First-principles data

1. La4Ag3Ga [Pmm2]: r2SCAN meta-GGA rigidity modulus 8 GPa, Young's modulus (Y) 23 GPa
2. Zn8Ga15ZrO32 [R-3m]: DFT (PBEsol) E_form -1.89 eV atom⁻¹
3. tetragonal Ti₆KO₁₂ [I4/m]: r2SCAN meta-GGA (remark: the magnetic order is undecided) highest magnetic moment on any atom 0.13 Bohr magnetons, saturation magnetization 0.05 T, abs((N_↑ − N_↓)/(N_↑ + N_↓)) at EF 97 %
4. ThNi3B [Imma], (010) surface, no spin: r2SCAN+rVV10 electron work function 4.34 eV
5. monoclinic Tl₃CsSe₂ [C2/m], (001) slab: r2SCAN meta-GGA ionisation energy 3.90 eV
6. cubic nickel disilicide (NiSi₂) [Fm3̄m], (311) slab, no spin: r2SCAN meta-GGA electron work function 4.98 eV [experiment: NiSi2 (Fm-3m): work function 5.03 eV]
7. hexagonal AlW₂C [P6₃/mmc], (101̄1) slab: r2SCAN meta-GGA surface energy per unit area 1.99 J/m2
8. monoclinic SnCdCu₂Se₂S₂ [C2], Niᵢ center: the study of a defect (r2SCAN, against HSE06's band edges) defect formation energy at mid-gap under the most favorable growth conditions 1.47 eV, interstitial formation energy at mid-gap (elemental reference) 1.28 eV